First-principles data

| Formula | Symmetry | Case | Theory | Remark | Formation enthalpy [eV] |
|---|---|---|---|---|---|
| Ti5Rh3 | Im-3m, no. 229 | neutral rhodium-on-titanium antisite defect (next to 8 Ti), 32-atom cell, Rh-rich | OFR2 | doubtful: it includes the strain energy of another functional's geometry | -2.35 |
| Ga6AlSb7 | P1, no. 1 | neutral gallium vacancy (site 4 of 6), 28-atom cell, from the pure elements | PBEsol+D3 | doubtful: it includes the strain energy of another functional's geometry | 2.21 |